{"formula": "intrinsic stacking fault (ISF) on the (111) plane of random zincblende Cd₀.₇₅Zn₀.₂₅Te", "case": "local composition same as the bulk alloy (unsegregated)", "xc": "PBEsol on r2SCAN geometries", "remark": "the same calculation in r2SCAN missed its lab check", "planar fault energy [mJ/m²]": 13.2}
{"formula": "Si", "sg": "Fd3̄m", "case": "(111) ISF", "xc": "HSE06 on r2SCAN geometries", "planar fault energy [mJ/m²]": 52.7}
{"formula": "ZnS (zinc sulfide)", "sg": "F4̄3m", "case": "antiphase boundary with (110) as its boundary plane, after a lateral shift from the ideal structure", "xc": "LDA on r2SCAN geometries", "remark": "not checked against measurements", "planar fault energy [mJ/m²]": 2390}
{"formula": "Cu", "sg": "Fm3̄m", "case": "(111) lamella of four hexagonal-stacked layers, upper and lower faces combined", "xc": "LDA on r2SCAN geometries", "remark": "not checked against measurements", "planar fault energy [mJ/m²]": 106}
{"formula": "ZnO (zinc oxide)", "sg": "P6₃mc", "case": "I2 stacking fault on (0001), p-type, carrier concentration 10×10²⁰ cm⁻³", "xc": "HSE06 on r2SCAN geometries", "remark": "not checked against measurements; the cell has little or no gap", "planar fault energy [mJ/m²]": 80.3}
{"formula": "GaP (gallium phosphide)", "sg": "F4̄3m", "case": "antiphase boundary with (110) as its boundary plane, slid off the ideal structure parallel to the fault plane, biaxially compressed by 2% in that plane", "xc": "LDA on r2SCAN geometries", "remark": "not checked against measurements", "planar fault energy [mJ/m²]": 521}
{"formula": "Al", "sg": "Fm3̄m", "case": "(111) ISF, 3% tensile strain normal to the plane, including the work done against the constant normal stress", "xc": "LDA on r2SCAN geometries", "remark": "not checked against measurements", "planar fault energy [mJ/m²]": 109}
{"formula": "Re", "sg": "P6₃/mmc", "case": "(101̄1) coherent twin boundary", "xc": "LDA on r2SCAN geometries", "remark": "not checked against measurements", "planar fault energy [mJ/m²]": 413}
{"formula": "BN", "sg": "F-43m", "case": "coherent twin boundary on (111), a rotation twin, with 10×10²⁰ free holes per cm³", "xc": "HSE06 on r2SCAN geometries", "remark": "not checked against measurements; the cell has little or no gap", "planar fault energy [mJ/m²]": 93.6}
{"formula": "GaN", "sg": "P63mc", "case": "I2 stacking fault on (0001), in a short supercell", "xc": "HSE06 on r2SCAN geometries", "remark": "the same calculation in r2SCAN missed its lab check on alloys", "planar fault energy [mJ/m²]": 69.3}
{"formula": "InAs (indium arsenide)", "sg": "F4̄3m", "case": "(111) coherent twin boundary, rotation twin, p = 2×10²⁰ cm⁻³", "xc": "HSE06 on r2SCAN geometries", "remark": "not checked against measurements; the cell has little or no gap", "planar fault energy [mJ/m²]": 12.9}
{"formula": "CdS (cadmium sulfide)", "sg": "P6₃mc", "case": "cubic stacking band of 4 layers on (0001), upper and lower faces combined", "xc": "DFT (r2SCAN)", "remark": "not checked against measurements", "planar fault energy [mJ/m²]": 24.5, "unrelaxed fault energy [mJ/m²]": 24.7}
{"formula": "SiC", "sg": "F4̄3m", "case": "shifted antiphase boundary (APB) on the (110) plane, after a lateral shift from the ideal structure", "xc": "HSE06 on r2SCAN geometries", "remark": "not checked against measurements", "planar fault energy [mJ/m²]": 1685}
{"formula": "Cu₃Pt intermetallic", "sg": "Pm3̄m", "case": "(111) coherent twin boundary", "xc": "PBEsol on r2SCAN geometries", "remark": "not checked against measurements", "planar fault energy [mJ/m²]": 21.5}
{"formula": "AlN (aluminum nitride)", "sg": "P6₃mc", "case": "I2 stacking fault on (0001), 2% biaxial compressive strain in the plane", "xc": "HSE06 on r2SCAN geometries", "remark": "not checked against measurements", "planar fault energy [mJ/m²]": 174}
{"formula": "Os", "sg": "P6₃/mmc", "case": "I2 stacking fault on (0001), normal strain of −3% across the plane (negative = compressive), σ⊥ held at the resulting value and its work included", "xc": "PBEsol on r2SCAN geometries", "remark": "not checked against measurements", "planar fault energy [mJ/m²]": 1003}
{"formula": "ZnTe (zinc telluride)", "sg": "F4̄3m", "case": "antiphase boundary with (110) as its boundary plane, laterally shifted from the ideal geometry, 3% out-of-plane tension, constant-stress work term included", "xc": "PBEsol on r2SCAN geometries", "remark": "not checked against measurements", "planar fault energy [mJ/m²]": 1052}
{"formula": "InP (indium phosphide)", "sg": "F4̄3m", "case": "(111) ISF, normal strain of −3% across the plane (negative = compressive), σ⊥ held at the resulting value and its work included", "xc": "HSE06 on r2SCAN geometries", "remark": "not checked against measurements", "planar fault energy [mJ/m²]": 23.9}
{"formula": "GaAs (gallium arsenide)", "sg": "F4̄3m", "case": "(111) ISF, ε∥ = +2% (biaxial, in-plane, tension positive)", "xc": "HSE06 on r2SCAN geometries", "remark": "not checked against measurements", "planar fault energy [mJ/m²]": 57.6}
{"formula": "C", "sg": "Fd3̄m", "case": "(111) ISF", "xc": "PBEsol on r2SCAN geometries", "planar fault energy [mJ/m²]": 250}
{"formula": "Pd", "sg": "Fm3̄m", "case": "(111) coherent twin boundary, ε∥ = +2% (biaxial, in-plane, tension positive)", "xc": "DFT (r2SCAN)", "remark": "not checked against measurements", "planar fault energy [mJ/m²]": 89.1}
{"formula": "I2-type stacking fault in the (0001) plane of random substitutional hcp Ru₀.₉₁₇W₀.₀₈₃", "case": "local composition same as the bulk alloy (unsegregated)", "xc": "RPBE on r2SCAN geometries", "remark": "the same calculation in r2SCAN missed its lab check", "planar fault energy [mJ/m²]": 542}
{"formula": "Pb", "sg": "Fm3̄m", "case": "(111) ISF", "xc": "LDA on r2SCAN geometries", "planar fault energy [mJ/m²]": 49.2}
{"formula": "BeO (beryllium oxide)", "sg": "P6₃mc", "case": "I1-type BSF on (0001), 2% biaxial compressive strain in the plane", "xc": "PBEsol on r2SCAN geometries", "remark": "not checked against measurements", "planar fault energy [mJ/m²]": 23.5}
{"formula": "CdTe (cadmium telluride)", "sg": "F4̄3m", "case": "(111) coherent twin boundary, rotation-type twin, free-carrier density 2×10²⁰ e⁻/cm³", "xc": "DFT (r2SCAN)", "remark": "not checked against measurements", "planar fault energy [mJ/m²]": 5.4}
{"formula": "intrinsic stacking fault (ISF) on the (111) plane of random zincblende GaAs₀.₂₅Sb₀.₇₅", "case": "local composition same as the bulk alloy (unsegregated)", "xc": "DFT (r2SCAN)", "remark": "this method missed its lab check", "planar fault energy [mJ/m²]": 47.0}
{"formula": "CoAl intermetallic", "sg": "Pm3̄m", "case": "antiphase boundary with (110) as its boundary plane, translation vector 1/2[11̄1], after sliding laterally off the ideal structure, at a constant stress giving 3% elongation along the plane normal, with the work against it counted", "xc": "DFT (r2SCAN)", "remark": "this method missed its lab check", "planar fault energy [mJ/m²]": 1048}
{"formula": "Ru", "sg": "P6₃/mmc", "case": "cubic stacking band of 4 layers on (0001), upper and lower faces combined", "xc": "RPBE on r2SCAN geometries", "remark": "not checked against measurements", "planar fault energy [mJ/m²]": 1183}
{"formula": "ZnSe (zinc selenide)", "sg": "F4̄3m", "case": "(111) coherent twin boundary, rotation-type twin, free-carrier density 10×10²⁰ e⁻/cm³", "xc": "HSE06 on r2SCAN geometries", "remark": "not checked against measurements; the cell has little or no gap", "planar fault energy [mJ/m²]": 10.6}
{"formula": "Pt", "sg": "Fm3̄m", "case": "(111) coherent twin boundary, 3% tensile strain normal to the plane, including the work done against the constant normal stress", "xc": "LDA on r2SCAN geometries", "remark": "not checked against measurements", "planar fault energy [mJ/m²]": 127}
{"formula": "Zr", "sg": "P6₃/mmc", "case": "I2 stacking fault on (0001), normal strain of −3% across the plane (negative = compressive), σ⊥ held at the resulting value and its work included", "xc": "DFT (r2SCAN)", "remark": "not checked against measurements", "planar fault energy [mJ/m²]": 303}
{"formula": "Rh", "sg": "Fm3̄m", "case": "(111) coherent twin boundary, ε∥ = +2% (biaxial, in-plane, tension positive)", "xc": "DFT (r2SCAN)", "remark": "not checked against measurements", "planar fault energy [mJ/m²]": 97.2}